## Si-Si bond-breaking attack of NH2O⁻(aq) on the SiH(SiH3)F-SiH3 cluster model of silicon, 3 further explicit waters, etchant at 1 mol/L, associative path
ωB97M-V/SMD//B3LYP-D4 results
remark: this method missed its lab check; no saddle was found, so a constrained structure stands in for it
E_el(TS1, Si-O formation) − E_el(separated reactants): -22.1 kJ/mol
E_elec of the Si–Si cleavage transition state TS2 relative to the sum of the isolated reactant energies: -49.6 kJ/mol

## reaction SiF3-H + HF2⁻ in water with NH4⁺, breaking the Si-H bond, 3 further explicit waters, etchant at 1 mol/L, its parts already together, associative path
ωB97M-V/SMD//B3LYP-D4 results
remark: this method missed its lab check; no saddle was found, so a constrained structure stands in for it
TS1 electronic energy relative to infinitely separated reactants (Si-O bond forming, H transferring): -17.4 kJ/mol

## aqueous cleavage of the Ge-Ge bond of GeH2-Ge on an edge of a ten-atom cage cut from germanium and capped with H, as on a (100) face (a cluster model of germanium) by F⁻, 3 further explicit waters, etchant at 1 mol/L, direct path with no adduct
ωB97M-V/SMD//B3LYP-D4 results
remark: this method missed its lab check; no saddle was found, so a constrained structure stands in for it
electronic energy of the first transition state relative to the separated reactants (Ge-F forms and Ge-Ge breaks): 72.2 kJ/mol
E_elec of the Ge–O bond-forming transition state TS2 relative to the sum of the isolated reactant energies: 78.8 kJ/mol

## hydrolysis of the Si–Ge bond in the SiGe cluster model Si(GeH3)(OH)2-GeH3 by H2O in aqueous solution, 3 further explicit waters, in pure water, associative path
ωB97M-V/SMD//B3LYP-D4 results
remark: this method missed its lab check
E_el(TS1, Si-O formation) − E_el(separated reactants): 2.3 kJ/mol
ΔE_elec of the first intermediate (adduct) vs. separated reactants: 0.4 kJ/mol
E_elec(TS2, Si–Ge breaking and H transfer) − E_elec(separated reactants): 32.9 kJ/mol
E_elec rel. to isolated reactants (2nd intermediate, bond broken, new group on centre): -1.5 kJ/mol
electronic energy of the third transition state (hydrogen transfer) with respect to the separated reactants: 9.7 kJ/mol

## aqueous cleavage of the Si-O bond of Si(OSi(OH)3)2F-OSi(OH)3 (a cluster model of SiO2) by OH⁻, 3 further explicit waters, etchant at 1 mol/L, associative path
ωB97M-V/SMD//B3LYP-D4 results
remark: this method missed its lab check; no saddle was found, so a constrained structure stands in for it
E_el(TS1, Si-O formation) − E_el(separated reactants): -87.9 kJ/mol

## Si–N scission by H2O (aq, H3PO4-assisted) at corner SiH-NH of cage Si4(NH)6 (Si3N4 cluster model, H at other corners), 3 further explicit waters, etchant at 1 mol/L, associative path
ωB97M-V/SMD//B3LYP-D4 results
remark: this method missed its lab check; no saddle was found, so a constrained structure stands in for it
E_el(TS1, Si-O formation) − E_el(separated reactants): -55.9 kJ/mol

## HF-induced splitting of Sc(OH)2(H2O)-NHSc(OH)2(H2O) (ScN model cluster) at its Sc–N bond under aqueous conditions, 3 further explicit waters, etchant at 1 mol/L, a path on which the metal first binds the new group
ωB97M-V/SMD//B3LYP-D4 results
remark: this method missed its lab check; includes the metal's uptake of water; the metal may hold too few waters; forms with a further bridge, which can be much lower, were left out
E_el(TS1, Sc-F formation) − E_el(separated reactants): -157.1 kJ/mol
E_elec(TS2, Sc–N breaking and H transfer) − E_elec(separated reactants): -155.1 kJ/mol

## aqueous HF/H3O⁺ cleavage of the Ge–Ge bond in Ge(GeH3)2(OH)–GeH3, a cluster model for germanium, 3 further explicit waters, etchant at 1 mol/L, its parts already together, associative path
ωB97M-V/SMD//B3LYP-D4 results
remark: this method missed its lab check; a structure keeps a stray imaginary mode
TS1 electronic energy relative to infinitely separated reactants (Ge-F bond forming, H transferring): -52.2 kJ/mol